formula, symmetry, system, method, remark, result, experiment
CuBr, "P63mc, No. 186", -, GGA-PBE, doubtful: it includes the strain energy of another functional's geometry, relative energy E_rel (reference: Pa-3 structure) 6.87 meV atom⁻¹, -
Ni4Fe6Re2Pr, "Immm, No. 71", -, GGA-PBE, -, enthalpy of formation 0.0 eV per atom, -
Cs6AuCuO2, P-6m2, -, GGA-PBEsol, -, effective mass of electrons 0.49 m_0, -
Ge2SbGaTe5, "P3m1, No. 156", -, LDA, -, atomic volume 27 Å^3/atom, -
Hg6PbSe7, "R3m, No. 160", -, MACE-MPA-0 (machine-learned potential), -, enthalpy of formation -0.2 eV per atom, -
rock-salt KCl, -, -, HSE06@PBE, -, theoretical VBM–CBM gap 6.5 eV, "band gap 8.5 eV (rock-salt, approximate)"
Al2TaSc, "Pmn21, No. 31", "+2% (001) biaxial strain, out-of-plane dimension fixed", GGA-PBEsol, -, average nearest-neighbor distance 2.673 Å; min. Ta–1NN distance 2.709 Å; maximum first-shell bond length around tantalum 2.982 Å, -
Re2RbO6, "Fd-3m, No. 227", -, RPBE, -, theoretical VBM–CBM gap 0.0 eV, -